Task: estimate the r2SCAN+SOC result for intermetallic Ag4Al5 (space group P-1, triclinic).
Answer: DOS near EF (about ±0.2 eV) 0.287 states/eV per atom